First-principles data

When a surface Y atom (bonded to 5 O, and to 2 C of the adsorbate; 1.6 Å below the adsorbate-free surface's top heavy atom) beside the adsorbed product of the step OH* + aniline → NHPh* + H2O on hydroxylated bixbyite Y2O3(111), with 3.1 bridging OH per nm² (coverage 0.52 per nm²) is calculated with r2SCAN ΔSCF on r2SCAN+rVV10 geometries (remark: its lab check passed, but had no case like this; the product may have lower forms; less sure for a transition metal in a compound), the Y 3d5/2 chemical shift referenced to the substrate's own Y 3d5/2 line is 0.21 eV, the Y 3d5/2 BE shift from the substrate line (initial-state part only) is 0.32 eV and the Y 3d5/2 XPS shift due to final-state effects, measured from the substrate's own peak is -0.11 eV.
We ran r2SCAN molecular dynamics on one impact of a neutral 5 eV Cl atom on clean monoclinic HfO$_2$($\bar{1}$11) surface (incident along the normal, aimed at a point 0.1 Å from the highest Hf atom, on a line that passes 1.69 Å from O at the top and 0.10 Å from Hf 0.9 Å below the top, slab at 0 K) (remark: not checked against measurements; one trajectory, not a mean) and found that its number of substrate bonds left broken is 0.00.
We ran RPBE on nitrogen interstitial migration in Nb [Im$\bar{3}$m] (path: the lowest for long-range travel) (remark: an unconfirmed saddle) and found that its activation energy for migration is 1.32 eV.
We ran r2SCAN+rVV10 on Pca2₁ Hf$_{0.5}$Zr$_{0.5}$O$_2$ with 6.25% Sc on cation sites, compensated by vacancies on 1.56% of O sites (biaxially strained (-1%) (111) film, single Hf$_{15}$Zr$_{15}$Sc$_2$O$_{63}$ SQS, coherent polarization reversal through the tetragonal structure) and found that its saddle-point volume per cation site is 33.41 Å3 and its computed bandgap energy (at the transition state) is 4.33 eV.
When an O atom (neighbours Zn at 1.99 Å (which has 4 O), Zn at 2.01 Å (3 O), Zn at 2.05 Å (4 O), In at 2.12 Å (5 O); 2.96 Å from the defect) at an O vacancy holding one H (charge -1; as H on metal; the missing O was bonded to 4 Zn; nearest metals Zn at 1.8 Å, Zn at 1.9 Å, Zn at 2.1 Å, Zn at 2.7 Å and Zn at 3.1 Å) in non-crystalline In-Zn oxide of metal composition In:Zn = 1:5 is calculated with HSE06 on r2SCAN geometries (remark: such values missed their lab check; a learned potential made the glass; it may ionize in a larger cell; metals trap two of the electrons, and in HSE06 such forms are almost never as stable as charge +1; the sign means little, as η is near 1), the ¹⁷O quadrupolar coupling constant C_Q is -1.04 MHz and the EFG asymmetry parameter η is 0.97.
We ran PBE0-D3(BJ)//ωB97X-D3(BJ) on gaseous CrOBr3 (name: tribromooxochromium) (remark: not checked against measurements; the double hybrid and the other functionals disagree) and found that its vertical ionization energy is 9.81 eV and its anion vertical detachment energy is 4.64 eV.
When Cl substituting for Al at the coincidence interface of Al-terminated θ-CuAl2(001) with Ti(0001) (areal solute density 1/1.08 nm⁻², commensurate 3:15 surface cells, θ = 15°, ε(Ti) = 0.1%, -3.6%) is calculated with r2SCAN (remark: not checked against measurements; an idealized interface, with no sites tried inside the Ti; the partner has distorted; the host has moments that may be an artifact; the interface was relaxed in a higher electronic state; the conductor would break within itself first), the free-surface segregation energy from a substitutional site in bulk CuAl2 (negative if bound) (solute on the Ti fracture surface) is -4.03 eV.
We ran scalar-relativistic MP2 on an isolated pair of neutral Fe and Ir atoms (lowest electronic state found, spin-unrestricted) (remark: unlike r2SCAN's) and found that its N↑ − N↓ at 1.5 Å separation is 1.